r2SCAN run on BaVIr5P2 (space group P4/mmm) finished: formation energy = -0.81 eV/atom
PBE run on H4 Mg1 V1 (space group R-3m, #166) finished: formation energy = -0.14 eV/atom
PBE run on Se3 Sn1 Tl4 (space group I4/mcm, #140) finished: formation energy = -0.35 eV/atom
r2SCANh run on orthorhombic Ca3AsN finished: formation energy = -1.30 eV/atom
r2SCAN run on Ca1 H6 Mg1 Rh1 (space group F-43m, #216) finished: formation energy = -0.44 eV/atom
r2SCAN run on Gd2Ag2Cd (space group P4/mbm) finished: formation energy = -0.28 eV/atom
r2SCAN run on Al1 Lu1 Rh1 (space group Pnma, #62) finished: formation energy = -0.98 eV/atom
r2SCAN+U+rVV10 run on I6 Mn1 Mo1 (space group P312, #149) finished: formation energy = -0.51 eV/atom
r2SCAN run on RaYMn2O5 (space group P2221) finished: formation energy = -2.61 eV/atom
r2SCAN+rVV10 run on Br2 N1 Y2 (space group P-3m1, #164) finished: formation energy = -2.00 eV/atom
r2SCAN run on TiCuSi2 (space group P4/nmm) finished: formation energy = -0.43 eV/atom
r2SCAN run on K1 Ni1 O4 Sn1 (space group C2/m, #12) finished: formation energy = -1.56 eV/atom
r2SCAN run on Ru2ZnB2 (space group I41/amd) finished: formation energy = -0.21 eV/atom
r2SCAN run on Pt3PbBiS2 (space group R-3m) finished: formation energy = -0.37 eV/atom
r2SCAN+rVV10 run on I-AuBr (space group I41/amd) finished: formation energy = -0.08 eV/atom [lab value: AuBr (phase not stated): formation enthalpy = -3.4 kcal/mol, or -0.0737 eV/atom (298 K)]
r2SCAN run on potassium hexachloromolybdate(IV) (space group I4/mmm, #139) finished: formation energy = -1.69 eV/atom [lab value: K2MoCl6 (Fm-3m): formation enthalpy = -1475 kJ/mol, or -1.699 eV/atom (single crystal, 298 K)]
r2SCAN0 run on Ca2 Cs1 F6 Rb1 (space group Fm-3m, #225) finished: formation energy = -3.79 eV/atom
r2SCAN run on Al1 Ca2 O5 Y1 (space group Ima2, #46) finished: formation energy = -3.40 eV/atom
r2SCAN run on I1 Pb2 Pt1 (space group R-3m, #166) finished: formation energy = -0.34 eV/atom
r2SCAN+rVV10 run on AgLaI (space group P-3m1) finished: formation energy = -0.88 eV/atom
r2SCAN run on Ca1 Mg1 O8 U2 (space group C2/m, #12) finished: formation energy = -3.31 eV/atom
r2SCAN run on TlAuF4 (space group I4/mcm) finished: formation energy = -1.56 eV/atom
r2SCAN run on As3 Fe2 La2 (space group P2/c, #13) finished: formation energy = -1.00 eV/atom
r2SCAN run on KCa2(HPO4)(H2PO4)3·2H2O (space group P1, #1) finished: formation energy = -1.98 eV/atom